Q: What does SevenNet-0+D3(BJ) (machine-learned potential) give for AgSCO3F3 [R-3]?
A: The formation enthalpy is -1.23 eV/atom.

Q: What does rVV10 give for PbHg2ZnTe2S2 [Pmm2]?
A: The formation enthalpy is -0.22 eV/atom.

Task: estimate the hybrid DFT (HSE06) result for ZnRuGa [Pmmm].
Answer: formation enthalpy -0.28 eV/atom

Q: What does hybrid DFT (HSE06) give for Cd3Ga3Sb3Se2S [Cm]?
A: The formation enthalpy is -0.50 eV/atom.

Task: estimate the r2SCAN+rVV10 result for Ti4Mo3Rh [Pmmm].
Answer: formation enthalpy -0.29 eV/atom

Q: What does DFT (LDA) give for Sc2GeC [R3m]?
A: The formation enthalpy is -0.68 eV/atom.

Task: estimate the optB88-vdW result for ordered In0.2Al0.8Sb [I-4] (remark: doubtful: it includes the strain energy of another functional's geometry).
Answer: formation enthalpy -0.24 eV/atom

Task: estimate the DFT (LDA) result for Ba2TiPdO6 [Fm-3m].
Answer: formation enthalpy -2.64 eV/atom